Calculated properties

PBE0-D3(BJ)/SMD//B3LYP-D4 with no outer waters and a literature proton hydration energy run on the aqueous half-reaction [MoOCl2(OH)(H2O)2] + e⁻ ⇌ [MoCl2(OH)3(H2O)]⁻ (remark: the same calculation in ωB97M-V/SMD missed its lab check; the method's mean absolute error on like measurements is 0.38 V) finished: standard-state reduction potential referenced to SHE = -0.22 V
r2SCAN+rVV10//rev-vdW-DF2 run on elementary step AlFI* → AlF* + I* at the Al/Ni-terminated (110) surface of NiAl (remark: this method puts whole depositions too far uphill) finished: reaction energy relative to isolated adsorbed species, without coadsorbate interactions = -0.13 eV
r2SCAN+rVV10 run on α-AlF3(01-12), five-coordinated site, A = 1.92 nm² per surface cell finished: slab VBM vs. vacuum = -10.18 eV, absolute conduction band edge energy of the slab (vacuum scale) = -3.42 eV
a collision-limit estimate on ωB97M-V//PBE0-D3(BJ) run on the gas-phase reaction GeMe3Cl → GeMe2Cl + Me (remark: not checked against measurements) finished: upper limit of log10 k∞ (k∞ in s⁻¹) at 200 °C = -18.0, upper limit of log10 k∞ (k∞ in s⁻¹) at 300 °C = -11.6, upper limit of log10 k∞ (k∞ in s⁻¹) at 400 °C = -7.1